DFT results

1. rhombohedral K₂SnGeF₆ (space group R3, no. 146): rev-vdW-DF2 ρ_calc 3.31 g/cm^3, signed distance to the hull of all other phases (positive above) 39 meV per atom
2. MgP2 (space group Pa-3): DFT-r2SCAN ρ_calc 2.25 g/cm^3, signed distance to the hull of all other phases (positive above) 486 meV per atom, cohesive energy of the solid 2.88 eV/atom, electronic DOS g(E_F) 0.81 per eV per atom
3. tetragonal K₂NiFeO₄ (space group I4̄, no. 82): r²SCAN+rVV10 ρ_calc 3.58 g/cm^3, signed distance to the hull of all other phases (positive above) 37 meV per atom, cohesive energy of the solid 4.45 eV/atom
4. trigonal Ba₂PtAu₂ (space group P3̄m1, no. 164): DFT-PBE ρ_calc 8.47 g/cm^3, signed distance to the hull of all other phases (positive above) 289 meV per atom, cohesive energy of the solid 3.57 eV/atom, electronic DOS g(E_F) 0.04 per eV per atom